Calculated properties

ZrO$_2$ (polar orthorhombic Pca2₁) doped with Ga on 12.5% of the cation sublattice and charge-balanced by vacancies on 3.12% of O sites (ε = 0% (biaxial), (001) film, Zr$_{28}$Ga$_4$O$_{62}$ SQS supercell, uniform P reversal along the tetragonal-mediated path) was studied in HSE06 on r2SCAN+rVV10 geometries (remark: not checked against measurements; the polar phase is strongly distorted; the tetragonal structure is distorted; the reversed state isn't stable), where its barrier for reaching the tetragonal structure equals 0.2 meV per formula unit.